formula; symmetry; theory; remark; ΔE_mix vs. I41/amd VB and I41/amd NbB [meV/atom]
NbV7B8; C2; r2SCAN+D3(BJ); doubtful: it includes the strain energy of another functional's geometry; 33.27